First-principles data

At the rev-vdW-DF2 level, the reaction Ru(tmm)(CO)3* + O* → Ru(CH2C(CH)CH2)(CO)3* + OH* on Ru(0001) precovered with 10.1 O per nm² (1.59 nm² cell, tmm: trimethylenemethane) (remark: this method missed its lab check on clean surfaces' barriers; the clean surface's cell may differ in width) shows a change in transition-state energy from the clean surface, with both energies relative to the gas of 2.86 eV. At the RPBE//rev-vdW-DF2 level, Rh(CH$_{2}$CHCH$_{2}$)$_{3}$* dissociation into Rh(CH$_{2}$CHCH$_{2}$)$_{2}$* and CH$_{2}$CHCH$_{2}$* on H-precovered Rh(111) (12.7 H/nm²) (1.57 nm² cell) (remark: the clean surface was searched harder than the layer; DFT didn't follow the whole path; the clean surface's value is doubtful) shows a change in transition-state energy from the clean surface, with both energies relative to the gas of 0.00 eV. According to RPBE//rev-vdW-DF2, the reaction of adsorbed MoO$_{2}$Cl$_{2}$ with adsorbed Si to give adsorbed MoO$_{2}$Cl and adsorbed SiCl on Mo(110) pre-covered with 10.7 Si atoms per nm² (1.12 nm² cell) (remark: the surface itself rearranges; the clean surface's value is doubtful) has a change in transition-state energy from the clean surface, with both energies relative to the gas of 1.84 eV.